Calculations on a film with its surfaces parallel to the (11$\bar{2}$0) planes of Mg$_2$Pd$_3$Sb (thickness t ≈ 9 Å (ordered-cell indices), Li substitution at the outermost Mg sites) with HSE06 yield an electron work function of 4.3 eV.